Calculated properties

Crystal; Symmetry; Case; Functional; Remark; Result
CO_ad → Cad + O_ad on Ni/Si-terminated NiSi(111); -; -; harmonic transition-state theory on RPBE//rev-vdW-DF2; the surface itself rearranges; log10 of the reverse rate constant in s⁻¹ at 300 °C, per site at unit coverages -4.8
MgO; Fm-3m, No. 225; vanadium-for-magnesium substitution; DD-RSH-CAM; this method missed its lab check; "highest stable charge state 3 e; lower limit of the stable charge states 0.00 e"
gas-phase ion-pair formation e⁻ + RhCp(chd) → Rh(chd)⁺ + Cp⁻ + e⁻; -; chd: 1,3-cyclohexadiene; ωB97M-V//ωB97X-D3(BJ); not checked against measurements; Eth (thermochemical, 0 K) 8.44 eV
a-HfO2 with a surface OH coverage of 6.7 per nm²; -; tetrakis(dimethylamido)hafnium adsorbed, 1.19 nm² periodic slab, gas held at 10 Pa; transition-state theory on r2SCAN+rVV10; "not checked against measurements; includes a rearrangement of the surface; one patch of a glass that a learned potential made"; log10 of the equilibrium site occupancy (fraction of sites) by the intact molecule at 250 °C, neglecting reactions -0.5
TiSi2; Fddd, No. 70; Mg_i; RPBE on r2SCAN geometries; "not checked against measurements; a lower, disordered structure isn't counted; it pushes an atom of Si off its site"; Mg defect formation energy (reference: elemental bulk Mg) 3.68 eV
gas-phase dissociative electron attachment e⁻ + Se(OH)(OiPr) → Se(OiPr)⁻ + OH; -; -; r2SCAN-D4//ωB97X-D3(BJ); not checked against measurements; Eth (thermochemical, 0 K) 1.02 eV
ZnO; P63mc, No. 186; extrinsic stacking fault on (0001), spacing between periodic images d = 50 Å; HSE06 on r2SCAN geometries; -; calculated Eg without the fault 2.544 eV
gaseous BF(OH); -; name: fluoro(hydroxo)boron; ωB97M-V without VV10//ωB97X-D3(BJ); -; electric dipole moment 2.08 D
perovskite SrHfO3 with 6 Ba for Sr in 8 formula units; -; one quasi-random cell, stress-free, space group Pmma, pseudocubic axes a ≤ b ≤ c, single domain at 0 K and fixed strain; LDA; "the same calculation in r2SCAN+rVV10 missed its lab check; its symmetry isn't settled"; "mean static relative permittivity 38.5; zero-frequency relative permittivity along a 40.7; static permittivity εb 41.5; static dielectric constant along c 33.4"
gas-phase reaction GeMe3(O2CH) → GeHMe3 + CO2; -; -; ωB97M(2)//PBE0-D3(BJ); not checked against measurements; single-step barrier height in enthalpy at 298 K 203.9 kJ mol⁻¹
MoF(ads) → Mo(ads) + F(ads) on C-covered Mo(110) (8.9 C atoms/nm²); -; simulation cell of 1.12 nm² in the surface plane; rev-vdW-DF2; "this method missed its lab check on clean surfaces' barriers; the layer has a lower arrangement that the search missed; the barrier may be too high, as the path starts above the reactants' lowest state; the surface itself rearranges; the layer rearranges into a higher form than its reference, and a lower one may exist; may include a further rebuilding of the surface; the barrier may be too low, as DFT didn't follow the whole path"; change in apparent activation energy relative to the clean surface, both measured from the gas phase -1.07 eV
LaF3 surface with (0001) orientation; -; top La atom (originally bonded to 9 F) carrying 3 NMe2 (the surface has 3 F fewer), lateral cell area of 1.33 nm²; r2SCAN+rVV10; a state may be metastable; "Bader charge q of the lanthanum atom 2.29 e; net Bader charge of all ligands -2.00 e; distance the La atom is displaced outwards 0.36 Å; shortest bond length between the La atom and the surface 2.43 Å; no. of La-surface bonds left 6"